DFT results

Compound & Space group & Case & Theory & Remark & Result \\
\hline
ordered TiIrSi$_{0.5}$Ge$_{0.5}$ & P-6m2, hexagonal & - & DFT (r2SCAN) & - & volume 14.6 Å³ per atom \\
CuSi$_{2}$Sr & Cmcm, orthorhombic & - & DFT-LDA & doubtful: it includes the strain energy of another functional's geometry & formation energy -0.42 eV per atom \\
Cd$_{2}$Mg$_{4}$S$_{2}$SeTe$_{3}$ & Cm, monoclinic & - & DFT (r2SCAN) & - & electron effective mass 0.18 electron masses \\
CdZnK₂F₆ & P4/mmm & 1 + 1 superlattice & mBJ & doubtful & hole mass (harmonic mean over directions) 1.488 m_e \\
1T-NbSe$_{2}$ & - & - & HSE06+D3(BJ) & - & density of states within about 0.4 eV of the Fermi level 0.433 states/eV per atom \\
FSeY & C2/m, monoclinic & - & hybrid DFT (HSE06) & - & calculated band gap 3.40 eV \\
Zr2WSiGe & P2/m & 4 + 4 superlattice & PET-MAD-S 1.6 (machine-learned potential) & - & formation energy -0.70 eV per atom \\
ordered Sn$_{0.5}$Si$_{0.5}$O$_{2}$ & I-4m2, tetragonal & - & rigid-ion Morse (force field) & - & shear modulus (Hill average) 38.62 GPa; Young's modulus (Hill average) 109.0 GPa; elastic constant C11 335.5 GPa; elastic constant C12 148.1 GPa; elastic constant C13 157.2 GPa; elastic constant C33 269.9 GPa \\
Zr2Fe7 & C2/m & - & DFT (PBEsol) & - & mean distance from Zr to its 16 nearest neighbours 2.878 Å \\
Ti$_{5}$V & P-62m, hexagonal & - & DFT (PBEsol) & - & formation energy 0.08 eV per atom \\
Co$_{2}$GeLaSiZr & P2/m, monoclinic & m/n superlattice, m = 1, n = 1 & DFT (r2SCAN) & - & formation energy -0.65 eV per atom \\
Ge$_{2}$Hf$_{3}$NZr$_{3}$ & P31m, trigonal & m/n superlattice, m = 1, n = 1 & DFT (PBEsol) & - & formation energy -0.52 eV per atom \\
CoMgPtSi$_{2}$ & Amm2, orthorhombic & m/n superlattice, m = 2, n = 2 & hybrid DFT (HSE06) & - & calculated band gap 0.00 eV \\
AsIrY & I4$_{1}$md, tetragonal & - & MS0 & - & formation energy -1.02 eV per atom \\
AgCdY$_{2}$ & Fm-3m, cubic & - & DFT (r2SCAN) & - & formation energy -0.37 eV per atom \\
TaWCo8Cu2 & P-4m2 & 1 + 1 superlattice & EAM (force field) & - & volume 12.4 Å³ per atom \\